1. Zr4AuC2S [P-6m2]: r²SCAN width of the energy range where the principal components of Re ε differ in sign 0.00 eV, average interband dielectric loss factor ε″ over the 800–2500 nm band 35
2. Mg-Al compound Mg7Al10 [R-3m]: r²SCAN width of the energy range where the principal components of Re ε differ in sign 0.00 eV, average interband dielectric loss factor ε″ over the 800–2500 nm band 86
3. La-Zn compound LaZn2 [P-62m]: r²SCAN width of the energy range where the principal components of Re ε differ in sign 0.00 eV, average interband dielectric loss factor ε″ over the 800–2500 nm band 48
4. Hf-Pd-Zn compound HfPd3Zn2 [P-3m1]: r²SCAN width of the energy range where the principal components of Re ε differ in sign 0.00 eV, average interband dielectric loss factor ε″ over the 800–2500 nm band 36
5. zirconium gold phosphide (Zr3AuP) [Cmcm]: r²SCAN width of the energy range where the principal components of Re ε differ in sign 0.00 eV, average interband dielectric loss factor ε″ over the 800–2500 nm band 37
6. Zr-Rh-Pt compound Zr2Rh5Pt [Pbam]: r²SCAN width of the energy range where the principal components of Re ε differ in sign 0.00 eV, average interband dielectric loss factor ε″ over the 800–2500 nm band 37
7. barium silver gallium germanide (Ba2Ag4Ga3Ge) [P-4m2]: r²SCAN width of the energy range where the principal components of Re ε differ in sign 0.00 eV, average interband dielectric loss factor ε″ over the 800–2500 nm band 40
8. Na-Au-Zn compound Na2Au2Zn [Immm]: r²SCAN width of the energy range where the principal components of Re ε differ in sign 0.65 eV, average interband dielectric loss factor ε″ over the 800–2500 nm band 18
9. Sc4PdPt2Au [R-3m]: r²SCAN width of the energy range where the principal components of Re ε differ in sign 0.00 eV, average interband dielectric loss factor ε″ over the 800–2500 nm band 20
10. La-Pd-In compound La2Pd9In [Cmmm]: r²SCAN width of the energy range where the principal components of Re ε differ in sign 0.00 eV, average interband dielectric loss factor ε″ over the 800–2500 nm band 35
11. NiRuGaAl [Pmmm]: r²SCAN width of the energy range where the principal components of Re ε differ in sign 0.00 eV, average interband dielectric loss factor ε″ over the 800–2500 nm band 19
12. strontium niobium oxide (Sr2NbO4) [I4/mmm]: r²SCAN width of the energy range where the principal components of Re ε differ in sign 0.58 eV, average interband dielectric loss factor ε″ over the 800–2500 nm band 1.8
13. Sn4Se3S2 [C2/m]: r2SCAN+rVV10 width of the energy range where the principal components of Re ε differ in sign 0.00 eV, average interband dielectric loss factor ε″ over the 800–2500 nm band 16
14. Y2RhAu3Ga4 [P-4m2]: r²SCAN width of the energy range where the principal components of Re ε differ in sign 0.00 eV, average interband dielectric loss factor ε″ over the 800–2500 nm band 32
15. Sn2AsSe [R-3m]: r2SCAN+rVV10 width of the energy range where the principal components of Re ε differ in sign 0.00 eV, average interband dielectric loss factor ε″ over the 800–2500 nm band 4.8
16. Ba-Au-Ga-Sn compound BaAuGa2Sn [Imm2]: r²SCAN width of the energy range where the principal components of Re ε differ in sign 0.00 eV, average interband dielectric loss factor ε″ over the 800–2500 nm band 38
17. CoRu3 [P-6m2]: r²SCAN width of the energy range where the principal components of Re ε differ in sign 0.00 eV, average interband dielectric loss factor ε″ over the 800–2500 nm band 58
18. Ca-Pt-Zn compound Ca2PtZn5 [Cmcm]: r²SCAN width of the energy range where the principal components of Re ε differ in sign 0.00 eV, average interband dielectric loss factor ε″ over the 800–2500 nm band 54
19. Nb-Cu compound Nb5Cu [Cmmm]: r²SCAN width of the energy range where the principal components of Re ε differ in sign 0.00 eV, average interband dielectric loss factor ε″ over the 800–2500 nm band 63
20. SrAl [R-3m]: r2SCAN+rVV10 width of the energy range where the principal components of Re ε differ in sign 0.00 eV, average interband dielectric loss factor ε″ over the 800–2500 nm band 21
21. Ba-Cu-Ga compound BaCu3Ga2 [Cmcm]: r²SCAN width of the energy range where the principal components of Re ε differ in sign 0.00 eV, average interband dielectric loss factor ε″ over the 800–2500 nm band 41
22. LaRu3Ga2 [P6/mmm]: r²SCAN width of the energy range where the principal components of Re ε differ in sign 0.00 eV, average interband dielectric loss factor ε″ over the 800–2500 nm band 48
23. Y-Mg-Cu compound Y2Mg2Cu [Ibam]: r²SCAN width of the energy range where the principal components of Re ε differ in sign 0.00 eV, average interband dielectric loss factor ε″ over the 800–2500 nm band 48
24. iron zinc germanide (Fe6ZnGe) [P-6m2]: r²SCAN width of the energy range where the principal components of Re ε differ in sign 0.00 eV, average interband dielectric loss factor ε″ over the 800–2500 nm band 39